Calculated properties

Fr5HF4 (I4/m) was studied in PET-MAD-S 1.6 (machine-learned potential), where its volume equals 30.2 Å³/atom. Within optB88-vdW, Sc3Hf2ZrN6 (C2/m, no. 12) (remark: doubtful: it includes the strain energy of another functional's geometry) is found to have a formation energy of -2.26 eV/atom. MgW4Ir5 (P4/mmm, no. 123) was studied in BEEF-vdW (remark: doubtful), where its density of states within about 0.4 eV of the Fermi level equals 0.578 states/eV per atom. Within r²SCAN+rVV10, Lu substituting for La in orthorhombic LaInO3 (Pnma) (1 in 8) is found to have a substitution energy of 0.34 eV. Within r²SCAN+D3(BJ), a 2D sheet of HfZr2Se3Te3 (Cm, no. 8) (2 ML) is found to have a cleavage energy of 0.36 J/m2. A neutral missing lanthanum atom in ordered LaNi2Ge0.5Si1.5 (P-4m2, no. 115) (30 atoms per supercell, pure elements as reference) was studied in AM05 (remark: doubtful: it includes the strain energy of another functional's geometry), where its formation energy equals 4.91 eV. Within optB88-vdW, CaIrNiP2 (I-4m2, no. 119) is found to have a lowest optical phonon at the zone centre (negative if imaginary) of 84.18 cm⁻¹. A tin-on-gallium substitution in Nb4GaC2P (P-6m2, no. 187) (sublattice concentration 1/4) was studied in OFR2, where its density of states within about 0.4 eV of the Fermi level equals 0.404 states/eV per atom. Within SevenNet-l3i5+D3(BJ) (machine-learned potential), a 2D sheet of ordered MoSe1.75S0.25 (R3m, no. 160) (2 ML) is found to have a cleavage energy of 0.54 J/m2. The (100) face of NbCo5 (Cmmm, no. 65) (5.3 Å slab) was studied in DFT-r2SCAN, where its density of states within about 0.2 eV of the Fermi level equals 0.824 states/eV per atom, its spin polarisation near the Fermi level equals -32.08 % and its largest spin moment on one atom equals 1.988 μB. Within DFT-r2SCAN, the (001) surface of MoCo2 (Cmcm) (4.1 Å film) (remark: doubtful) is found to have a work function of 4.82 eV. Pt3Ag5 (P4/mmm, no. 123) was studied in DFT-PBEsol (remark: without LO-TO splitting), where its highest zone-center phonon equals 186 cm-1. The (11-20) face of SrPtWO6 (P312, no. 149) (7.9 Å slab) was studied in DFT-HSE06, where its mean distance to the nearest neighbour equals 1.893 Å, its distance between the film's outermost nuclei equals 7.626 Å and its shortest distance between two atoms equals 1.737 Å. The (100) face of FePtNi2 (I4/mmm, no. 139) (7.3 Å slab) was studied in BEEF-vdW, where its work function equals 4.97 eV. Within DFT (LDA), a neutral missing germanium atom (4-fold site) in Sr2Ni4AlGe3 (P-4m2, no. 115) (calculated in a cell of 30 atoms) is found to have a density of states within about 0.4 eV of the Fermi level of 0.684 states/eV per atom. Within DFT-r2SCAN, the (100) face of ScGeTaO6 (P42nm, no. 102) (7.0 Å slab) is found to have a surface energy of 1.22 J/m2.